Computed values

Rb2AgLaCl6 [Fm-3m], on the lattice of Cs2AgLaCl6 / PBEsol (remark: without LO-TO splitting) / top optical phonon: 289 cm-1